Cu2TiS2 (P-3m1)
functional: r2SCAN+rVV10
largest atomic moment: 1.39 μB
magnetisation: 0.00 T